formula & system & functional & remark & quadrupole interaction constant C_Q of the ⁷¹Ga nucleus [MHz] & quadrupolar asymmetry parameter η$_Q$ \\
\hline
a-InGaZnO$_4$ (cooling rate 270 K/ps) & Ga atom (bonded to 5 O; 3.14 Å from the defect) at interstitial H (charge +1; as a hydroxyl; nearest metals Ga at 2.4 Å, Zn at 2.6 Å, Ga at 2.6 Å, In at 2.7 Å and In at 2.7 Å) & r²SCAN & such values missed their lab check; a learned potential made the glass & 16.5 & 0.89 \\